First-principles data

According to r2SCAN meta-GGA, a V_O–2H complex near the o-HfO₂(100)/a-SiO₂ interface (in o-HfO₂, 0.7 Å away from interface 1) (remark: one site in one model; not checked against measurements) has a binding energy (positive if bound) relative to 2 separate atoms of interstitial H 6.1 Å into the orthorhombic HfO2 (Fermi level at the CBM of orthorhombic HfO2) of 0.39 eV.